Calculations on vanadium at the silicon position in 4H-SiC (at the k site of Si, total magnetic moment 1 μ_B for q = 0 and 2 μ_B for q = -1) with HSE06 hybrid DFT (remark: such barriers missed their lab check, and real ones can be far lower) yield a ΔEb for electron capture, q = 0 (classical, from potential energy curves along the configuration coordinate) of 0.46 eV, a Marcus barrier height for electron trapping at the defect with charge 0 of 0.42 eV and a Marcus activation energy for hole capture by the defect in charge state -1 of 1.65 eV.
Calculations on tantalum at the silicon position (TaSi) in β-Si₃N₄ in P6₃/m (spin state with total moment 0 μB for defect charge -1 and 1 μB for defect charge -2) with DD-r2SCAN (remark: the spin is unsure; such barriers missed their lab check, and real ones can be far lower) yield a ΔEb for electron capture, q = -1 (classical, from potential energy curves along the configuration coordinate) of 0.08 eV and a Marcus barrier height for electron trapping at the defect with charge -1 of 0.07 eV.
Calculations on calcium at an interstitial site (Caᵢ) in c-Si (spin state with total moment 0 μB for defect charge +2 and 1 μB for defect charge +1) with HISS (remark: from an extrapolated curve; such barriers missed their lab check, and real ones can be far lower) yield a ΔEb for electron capture, q = +2 (classical, from potential energy curves along the configuration coordinate) of 0.84 eV.
With DD-r2SCAN, we obtain for the scandium–vacancy complex (ScGa–VN) in wurtzite GaN in P6₃mc (spin state with total moment 1 μB for defect charge +2 and 0 μB for defect charge +1) (remark: such barriers missed their lab check, and real ones can be far lower) a ΔEb for electron capture, q = +2 (classical, from potential energy curves along the configuration coordinate) of 1.37 eV, a Marcus barrier height for electron trapping at the defect with charge +2 of 1.40 eV, a classical barrier for hole capture at charge state +1 (configuration-coordinate diagram) of 0.01 eV and a Marcus activation energy for hole capture by the defect in charge state +1 of 0.01 eV.
Calculations on Hf-site Tc in monoclinic HfO$_2$ (net spin moment: 1 μB for charge +2, 2 μB for charge +1) with HISS (remark: the host also self-traps holes; such barriers missed their lab check, and real ones can be far lower) yield a classical barrier for hole capture at charge state +1 (configuration-coordinate diagram) of 0.01 eV and a Marcus activation energy for hole capture by the defect in charge state +1 of 0.00 eV.
Calculations on the nitrogen–silicon complex (NGe–SiGe) in Ge-I (spin state with total moment 1 μB for defect charge 0 and 0 μB for defect charge -1) with r2SCAN meta-GGA (remark: from an extrapolated curve; such barriers missed their lab check, and real ones can be far lower) yield a ΔEb for electron capture, q = 0 (classical, from potential energy curves along the configuration coordinate) of 0.02 eV, a Marcus barrier height for electron trapping at the defect with charge 0 of 0.01 eV and a Marcus activation energy for hole capture by the defect in charge state -1 of 0.01 eV.
With HSE06 hybrid DFT, we obtain for osmium at the silicon position (OsSi) in quartz (SiO₂) in P3₂21 (net magnetization 2 μB (q = 0), 3 μB (q = -1), metastable geometry for q = 0) (remark: a lower electronic state was found; the carrier changes its orbital on the way; such barriers missed their lab check, and real ones can be far lower) a ΔEb for electron capture, q = 0 (classical, from potential energy curves along the configuration coordinate) of 0.67 eV, a Marcus barrier height for electron trapping at the defect with charge 0 of 0.59 eV and a Marcus activation energy for hole capture by the defect in charge state -1 of 1.82 eV.
Calculations on Fe on Si's site in zinc-blende SiGe in F-43m (an ordered alloy, net spin 4 μB at charge 0 and 5 μB at charge -1) with r2SCAN meta-GGA (remark: the spin is unsure; the carrier changes its orbital on the way; depends on the cell's size; from an extrapolated curve; such barriers missed their lab check, and real ones can be far lower) yield a ΔEb for electron capture, q = 0 (classical, from potential energy curves along the configuration coordinate) of 1.61 eV.
Calculations on the gallium–vacancy complex (GaZn–VO) in InGaZnO₄ (indium gallium zinc oxide) in P2/m (cation-ordered cell, O site with 3 In + 1 Zn neighbours and average bond length 2.12 Å, M = 0 μB at charge +3, M = 1 μB at charge +2) with HISS (remark: one charge is never the lowest (negative U); the pair isn't bound at some charges; such barriers missed their lab check, and real ones can be far lower) yield a classical barrier for hole capture at charge state +2 (configuration-coordinate diagram) of 0.98 eV.
Calculations on Te on O's site in β-Ga2O3 in C2/m (on the O site with 3 Ga neighbours at a mean 1.91 Å, net spin 1 μB at charge +5 and 0 μB at charge +4) with r2SCAN meta-GGA (remark: it has rearranged away from the named sites; one charge is never the lowest (negative U); the same atoms are lower as another defect; an unsure charge correction; the host also self-traps holes; such barriers missed their lab check, and real ones can be far lower) yield a classical barrier for hole capture at charge state +4 (configuration-coordinate diagram) of 0.16 eV and a Marcus activation energy for hole capture by the defect in charge state +4 of 0.16 eV.